First-principles data

NbPd2Al in P4/mmm, at 6 GPa by DFT-r2SCAN → cell volume per atom 14.6 Å3/atom